First-principles data

With HSE06 ΔSCF, we obtain for a Zn atom (bonded to 4 O at 1.84 to 2.13 Å; 5.4 Å from the defect's centre; 1.7 Å into the amorphous InGaZnO4 from the interface) at an O vacancy with added H (charge +3; 0.3 Å into the amorphous InGaZnO4 from the interface) in a stack of SiO2 on InGaZnO4 (both amorphous, model 2) (remark: atoms' shifts narrowly missed their lab check; one small model of the interface; includes a wider rearrangement of the stack; atoms move off their sites; the passivant doesn't stay bonded at the defect) a core-level Zn 2p binding-energy shift (relative to the mean line inside the amorphous InGaZnO4 without the defect) of 1.22 eV.

Calculations on decomposition of adsorbed Co(CO)3(NO) to adsorbed Co(CO)2(NO) and adsorbed CO on Co/Si-terminated CoSi2(110) with harmonic transition-state theory on r²SCAN+rVV10//rev-vdW-DF2 (remark: the same calculation in rev-vdW-DF2 missed its lab check on barriers; a bond is so stretched that an adsorbate may be little more than its pieces; a ligand is bound by another atom than usual; the barrier may be far too high, as the path may not begin at the reactant's lowest pose; it probably has a faster way to split; the saddle is mainly another motion than the bond's breaking) yield a log10 of the forward rate constant in s⁻¹ (200 °C) of 7.3, a log10 of the forward rate constant in s⁻¹ (300 °C) of 8.4 and a log10 of the forward rate constant in s⁻¹ (400 °C) of 9.1.

Calculations on the La_Al-Mg_Al associate in sapphire (Al2O3) (charge 0, spin 1/2, about C1 symmetry, nucleus: O with 4 Al at 1.85 to 1.98 Å, 2.58 Å from the atom with the most spin) with DD-PBE0 on HSE06 geometries yield an isotropic ¹⁷O hyperfine coupling a of -2.84 MHz, an axial ¹⁷O hyperfine coupling b (A∥ = a + 2b) of -3.45 MHz, a quadrupole coupling eQVzz/h of ¹⁷O of 2.39 MHz and a net spin on the atom (in its Voronoi cell) of 0.017 electrons.

With LAK with a full core hole on r²SCAN geometries, we obtain for an O atom (neighbours Zn at 2.00 Å (which has 4 O), Zn at 2.08 Å (6 O), In at 2.11 Å (5 O), In at 2.16 Å (5 O); 2.46 Å from the defect) at an O vacancy (charge +2; the missing O was bonded to 2 In and 1 Zn; nearest metals In at 2.3 Å, Zn at 2.6 Å, Zn at 2.8 Å, In at 2.9 Å and Zn at 3.2 Å) in a-In–Ga–Zn–O with cation ratio In:Ga:Zn = 2:1:2 (broadening = 1 eV, energy calibrated to expt. ZnO peak) (remark: such values missed their lab check; a learned potential made the glass) an onset of the O K-edge absorption (where the cross-section reaches 0.25 Mb) of 531.43 eV, a centroid of the O K-edge absorption (over 528 to 548 eV) of 538.33 eV, a peak energy of the O K-edge absorption (1st of 2 peaks) of 535.0 eV and a peak energy of the O K-edge absorption (2nd of 2 peaks) of 539.7 eV.

With r²SCAN+rVV10, we obtain for a ferroelectric Pca2_1 ZrO2(001) film sandwiched between Ti-terminated TiC(111) electrodes under short-circuit conditions (8 cation planes thick, rock-salt TiC strained to fit the film, abrupt single-domain model, polarization counted from cubic fluorite, at the interface that the polarization points toward) (remark: not checked against measurements; the film became distorted at an interface; the film reconstructed here) a distance from the film's outermost cations to the electrode's first plane of 2.72 Å, a buckling of the electrode's first plane of 0.12 Å, a Bader charge of the nearer half of the electrode of 5.79 e/nm², a mean Bader charge of the film's outermost O of -1.40 e and a greatest height of the film's O beyond its outermost cations of 1.57 Å.

Calculations on a wurtzite Al0.67Sc0.33N(0001) capacitor with Ru(0001) electrodes under short-circuit boundary conditions (8 cation planes thick, ordered alloy with zigzag chains of the rarer cation, hcp Ru strained to fit the film, abrupt single-domain model, with 1/3 N removed for each outermost cation at its top interface, polarized toward the top interface) with RPBE on r²SCAN+rVV10 geometries (remark: not checked against measurements; includes any change in the interface's reconstruction) yield an energy change from the stoichiometric interface (relative to N2 at 0 K, uncorrected) of 2.16 eV per N removed.

With rev-vdW-DF2, we obtain for adsorbed CH3CH2CHC on the silicon-terminated (210) surface of HfSi (indexed with b < c < a) (remark: this method missed its lab check) a formation energy (against CH4(g) and H2(g)) of 3.09 eV.

Calculations on a slab model of the tetragonal HfO2 (112) surface (P42/nmc, free-standing, 8 cation layers) (Miller indices referred to a 3.6 × 3.6 × 5.2 Å cell, 3 NH3 adsorbed per 36 Å² surface cell on each side) with r²SCAN on r²SCAN+rVV10 geometries (remark: not checked against measurements; the film left that phase as it relaxed, and what it became depends on the search; the bare film is only metastable) yield an energy change from the bare film (per NH3 taken up, negative if favorable) of -1.388 eV.

With LAK on r²SCAN geometries, we obtain for Ge-doped BP (F-43m, 3.12% of P sites substituted, 1.3×10²¹ cm⁻³) (neutral dopants arranged periodically, fixed undoped r2SCAN cell, without spin-orbit interaction) (remark: not checked against measurements) a shift of the valence band edge on doping (aligned at the host's cores) of 0.210 eV, a spectral weight kept by the valence band edge of 91 %, a share of the valence band edge on Ge of 6.0 %, a shift of the conduction band edge on doping (aligned at the host's cores) of 0.079 eV, a spectral weight kept by the conduction band edge of 98 % and a share of the conduction band edge on Ge of 0.9 %.

Calculations on the Au_Si-Li_i associate in diamond cubic Si (lowest formation energy configuration for each q) with HSE06 (remark: the spin is unsure) yield a lowest principal value of the elastic dipole (positive if it expands the crystal) (charge +1, Fermi level at the valence band top) of 5.8 eV, a middle principal value of the elastic dipole (positive if it expands the crystal) (charge +1, Fermi level at the valence band top) of 5.8 eV and a highest principal value of the elastic dipole (positive if it expands the crystal) (charge +1, Fermi level at the valence band top) of 6.4 eV.

With HSE06 on r²SCAN+rVV10 geometries, we obtain for wurtzite ZnO with Na on 16.7% of the cation sites and Y on 16.7% of the cation sites (stress-free, one quasi-random Zn32Na8Y8O48 cell, uniform polarization reversal through the layered hexagonal structure) (remark: not checked against measurements) a switching barrier of 51.7 meV per formula unit.

With LAK on r²SCAN geometries, we obtain for a Ga atom (bonded to 4 O; 3.43 Å from the defect) at interstitial H (charge -1; as H on metal; nearest metals Ga at 1.6 Å, Ga at 2.1 Å, In at 3.1 Å, Ga at 3.3 Å and Ga at 3.4 Å) in amorphous In-Ga-Zn oxide (In:Ga:Zn = 1:4:1) (remark: such values missed their lab check; a learned potential made the glass; usually not the lowest form at this charge; includes a lasting rearrangement of the glass) a quadrupole coupling C_Q of ⁷¹Ga of 12.8 MHz.